Simulation summary

[DFT (PBEsol)] Bi1 Na1 Y1 [I4/mmm], (001) slab, 8.3 Å thin film: specific surface energy = 0.21 J/m^2
[DFT (PBEsol)] Cd1 K1 Sb1 [P4/nmm], Sb_Cd[0] defect, 24-atom simulation cell, with respect to the elemental phases: E_form = 1.28 eV
[vdW-DF2] Co1 Cu1 Ge2 [Pmn2₁], (100) slab, 3.5 Å thin film: WF = 4.81 eV
[WC] Hf1 O6 Sn1 Zn2 [R3]: electron effective mass = 0.29 m_0
[r2SCAN+D3(BJ)] 2H-copper indium oxide, (112̄0) slab, 5.0 Å thin film (remark: doubtful: it includes the strain energy of another functional's geometry): specific surface energy = 1.26 J/m^2
[r2SCAN+D3(BJ)] 1T-hafnium disulfide, two-dimensional structure, 1-layer slab: average nearest-neighbor distance = 2.537 Å, thickness between the outermost atoms = 2.867 Å, lattice constant a = 3.626 Å
[DFT (PBE)] karrooite (MgTi2O5) [Cmcm], (001) surface, 15.0 Å film: calculated direct band gap = 2.588 eV; vs measured: bulk MgTi2O5 (pseudobrookite, Cmcm): band gap = 3.4 eV
[DFT (PBEsol)] ordered InSb₀.₇₅As₀.₂₅ [I4̄2m]: N(E) within ~0.4 eV of EF = 0.425 states/eV per atom